Calculated properties

TiMoS$_3$Te [P3m1] by mBEEF => computed E$_g$ 0.00 eV
BaMg$_3$S$_4$ [P6$_3$/mmc], keeping the BaMg$_3$Se$_4$ lattice by DD-RSH-CAM => computed E$_g$ 3.31 eV